[PBEsol on HSE06 geometries] α-quartz SiO2 in P3221, Al on Si's site next to N on O's site, charge +1, spin 1/2, about C1 symmetry, nucleus: Si with 4 O at 1.59 to 1.65 Å, 4.19 Å from the atom with the most spin (remark: the isotropic part lacks core polarization): ²⁹Si isotropic hf coupling (Axx + Ayy + Azz)/3 = -6.29 MHz, axial component b of the ²⁹Si hyperfine tensor (A∥ = a + 2b) = -0.71 MHz
[RPBE] B2 nickel monoaluminide, Nb_Al (remark: not checked against measurements): elastic dipole P, with Pij = P δij (positive for expansion of the host) = 6.4 eV
[ωB97X-D3(BJ)] gaseous Au(NH3), name: amminegold: Hirshfeld charge on Au = -0.19 e, q_Hirshfeld(NH3) = 0.19 e, Hirshfeld spin population on the Au atom = 0.87, spin population on the ammine ligand from Hirshfeld analysis = 0.13
[HSE06 on r2SCAN geometries] amorphous Ga-Zn oxide (Ga:Zn = 1:2), O atom (bonded to 1 Ga and 3 Zn; to 1 Ga and 2 Zn without the defect; 3.36 Å from the defect) at interstitial H (charge -1; as a hydroxyl; nearest metals Ga at 2.3 Å, Zn at 2.3 Å, Zn at 2.4 Å, Zn at 2.6 Å and Zn at 2.7 Å) (remark: such values missed their lab check; a learned potential made the glass; metals trap two of the electrons, and in HSE06 such forms are almost never as stable as charge +1; includes a lasting rearrangement of the glass): ¹⁷O quadrupolar coupling constant C_Q = -4.87 MHz
[HSE06 ΔSCF on r2SCAN+rVV10 geometries] clean Si(100)-p(2×2) surface with asymmetric dimers, Cl atom (bonded to Si of the surface) of reacted SiMeCl3 (split into CH3Cl2Si (on Si) and Cl (on Si)), at a coverage of 0.85/nm² (remark: its lab check passed, but had no case like this; other products may be lower): Cl 2p3/2 XPS peak position on a binding-energy scale zeroed at the adsorbate-free surface's vacuum level and calibrated with one measured line = 204.03 eV
[rev-vdW-DF2//r2SCAN+rVV10] rearranged F-bearing amorphous HfO2 surface in which 3.3 O atoms per nm² have each been replaced by 2 F, 1.20 nm² supercell (remark: a rebuilt layer, which a real surface needn't reach; one patch of a glass that a learned potential made; the slab may be too thin): vacuum-level shift ΔE_vac from the unmodified surface, with the slab-interior potential as reference = 0.47 eV
[B3LYP-D4/C-PCM] third intermediate in the aqueous cleavage of the Ge-O bond of Ge(OGeH3)(OH)2-OGeH3 (a cluster model of GeO2) by water, 3 further explicit waters, in pure water, associative path; at this point: adduct: r(Ge–O_leaving) = 2.048 Å
[GGA-PBEsol] Zn-Zr co-doped wurtzite AlN with 8.33% Zn and 8.33% Zr on the cation sites, (0001) thin film under +1% biaxial strain, one quasirandom Al40Zn4Zr4N48 supercell (remark: the same calculation in r2SCAN+rVV10 missed its lab check): thickness coupling coefficient kt² = 12.5 %
[binary-encounter-Bethe (BEB) theory on Hartree-Fock orbitals with an ωB97M-V threshold] gaseous B(NMe2), name: (dimethylamido)boron (remark: not checked against measurements): σ_ion (total, electron impact, 70 eV) = 9.38 Å², σ_ion (total, electron impact, 100 eV) = 9.11 Å², σ_ion (total, electron impact, 200 eV) = 7.20 Å², σ_ion (total, electron impact, 500 eV) = 4.21 Å², σ_ion (total, electron impact, 1000 eV) = 2.55 Å²
[a mean-field microkinetic model on RPBE//rev-vdW-DF2 (worse than guessing on published processes)] thermal ALD of RuSi on Ru/Si-terminated CsCl-type RuSi(110) from Ru(acac)2(CO)2, then Si3H8, doses: 10 Pa for 2 s then 100 Pa for 10 s, with 5 s purges, acac: acetylacetonate (remark: this model missed its lab check; the model has no sink for the precursor's carbon, so any that stays limits growth; saturation is unsure, as dense layers rebuild the surface; no growth of RuSi; that may be false, as this functional puts deposition too far uphill): net growth per cycle (GPC) of Ru at 400 °C = 0.00 atoms/nm², net growth per cycle (GPC) of Si at 400 °C = 0.00 atoms/nm²
[r2SCAN+rVV10//rev-vdW-DF2] CH adsorbed on Si/Ti-terminated Ti5Si3(0001), supercell area of 1.44 nm² (remark: not checked against measurements; at best metastable in rev-vdW-DF2; run without spin, with rev-vdW-DF2's change with spin added; the program warned about an electronic state): average formation energy per adsorbate at a coverage of 10.4 nm⁻², relative to gas-phase CH4 and H2 = 1.39 eV
[optB88-vdW//rev-vdW-DF2] cyclo[CCCHCHCHCH] adsorbed on Mo(321) (remark: the same calculation in rev-vdW-DF2 missed its lab check): ΔE_form (ref. CH4(g) and H2(g)) = 4.80 eV
[HSE06 on r2SCAN geometries] hexagonal aluminum nitride in P63mc, Fe substituting for Al at the I1 intrinsic stacking fault on (0001), q = 0 (remark: not checked against measurements): ΔE_seg (site adjacent to the fault plane, nearest position, negative = segregation favored) = -0.035 eV, E_seg at the most stable site near the fault, negative for binding = -0.046 eV
[r2SCAN+rVV10//rev-vdW-DF2] (221) cubic nickel disilicide surface in Fm-3m, outer planes as cut: Si2/Ni/Si2/Ni at depths of 0.0/0.5/0.9/1.4 Å (remark: not checked against measurements): WF = 5.0 eV [measured: NiSi2 (Fm-3m): work function 5.03 eV]
[r²SCAN] interstitial H in amorphous In-Ga oxide (In:Ga = 1:1), charge -1, with H bonded to Ga at 1.62 Å, In at 2.04 Å, and 2.41 Å from the nearest O (remark: a learned potential made the glass; this method's wavenumbers just missed their lab check): top harmonic frequency among the H vibrations = 1773 cm⁻¹, net Bader charge of H = -0.47 e
[HSE06] Si_db + F (site back-bonded to three Si) near the interface of a Si2N2O film on a Si(001) substrate, d_int = 1.0 Å (in Si, from interface #2) (remark: one site in one model; shallow levels aren't counted; a lower structure may be missing): charge state of lowest formation energy over the whole Si band gap = 0.00 e